Computed values

- MgCdSeTe(11-20) surface in R3m, No. 160, 11.0 Å thick film: HISS+SOC (remark: doubtful: it includes the strain energy of another functional's geometry) surface formation energy 0.33 J/m^2